Computed values

According to PBEsol+U, a neutral Li interstitial in Tl2CrFeF6 (I4/mmm) (30-atom cell) (remark: doubtful: the moment doesn't fit the electron count, so bands are partly filled on this k-mesh) has a total spin moment ms of the cell of 24.09 μB and a max. atomic spin moment ms of 3.800 μB.
According to r2SCAN meta-GGA, Bi(Co) in thortveitite-type Co2P2O7 (1 in 6) has a total spin moment ms of the cell of 14 μB and a max. atomic spin moment ms of 2.554 μB.